First-principles data

GaAlAsSb in C2/m | DFT-LDA (remark: doubtful: it includes the strain energy of another functional's geometry) | energy of formation -0.01 eV/atom
Ge₂BiSbTe₅ in R3m | optB88-vdW | energy of formation -0.16 eV/atom